DFT results

With LDA, we obtain for a neutral Al-on-Ga antisite (site 2 of 6) in Ga3AlSb4 (Pm) (32-atom cell) a calculated gap between filled and empty levels of 0.022 eV. With WC, we obtain for Ge_Ga (next to 1 As and 3 P) in Ga₄AlP₃As₂ (Imm2) (25% Ge doping) a calculated gap between filled and empty levels of 0.000 eV. Calculations on neutral V_Sn in GeSiCSn (Pmn2₁) (32-atom host supercell) with PBEsol yield a calculated gap between filled and empty levels of 0.000 eV. With revTPSS, we obtain for NaMo₃S₃ (P6₃/m) a calculated gap between filled and empty levels of 0.000 eV. With LDA (VWN), we obtain for In_Sn (site 3 of 3) in Ge₅Sn₃ (P3m1) (16.7% In doping) a calculated gap between filled and empty levels of 0.000 eV. With HSE06@PBE, we obtain for P substituting for O (site 4 of 12) in WMo3O12 (Pm) (2.08% P) a calculated gap between filled and empty levels of 1.233 eV, a net spin moment of the cell of 1 μB and a largest spin moment on one atom of 0.236 μB. Calculations on Bi_Mo (site 1 of 3) in WMo₃S₂Se₆ (Cm) (1-in-6 replacement) with HSE06 (remark: doubtful: the step to a band edge, which was taken from another method's bands, may not hold here) yield a calculated gap between filled and empty levels of 0.000 eV. With PBE, we obtain for a neutral C-on-Si antisite (site 1 of 3) in SnSi3CGe3 (P1) (32-atom cell) a calculated gap between filled and empty levels of 0.000 eV. Calculations on a neutral Zn-on-P antisite in Mg2ZnPAs (P3m1) (30-atom cell) with PBE yield a calculated gap between filled and empty levels of 0.000 eV. With r2SCAN, we obtain for neutral V_Se (site 1 of 4) in Hf₃TiS₄Se₄ (P3m1) (48-atom host supercell) (remark: doubtful: the moment doesn't fit the electron count, so bands are partly filled on this k-mesh) a calculated gap between filled and empty levels of 0.000 eV. With PBEsol, we obtain for Pt_Ag in Y₂CoAgSb₂ (R3m) (14.3% Pt doping) a calculated gap between filled and empty levels of 0.000 eV. With PBE+D3(BJ), we obtain for neutral V_O (site 3 of 3) in Cd₅ZnO₆ (P3̄m1) (36-atom host supercell) a calculated gap between filled and empty levels of 0.000 eV. With optB88-vdW, we obtain for Br_Se in Ga₄TeSeS₂ (P3m1) (1-in-4 replacement) a calculated gap between filled and empty levels of 0.000 eV. Calculations on C substituting for N in LiCa3MgB3N6 (R-3m) (1 in 12) with PBE0 yield a calculated gap between filled and empty levels of 1.999 eV, a net spin moment of the cell of 1 μB and a largest spin moment on one atom of 0.207 μB. Calculations on N_C (site 1 of 5) in tin carbide (P3m1) (20% N doping) with HSE06+D3(BJ) yield a calculated gap between filled and empty levels of 0.000 eV. With HSEsol, we obtain for P_O (next to 2 Cd and 4 Mg) in Mg₂CdZnO₄ (P4/mmm) (1-in-16 replacement) a calculated gap between filled and empty levels of 0.273 eV, a net spin moment of the cell of 1 μB and a largest spin moment on one atom of 0.241 μB.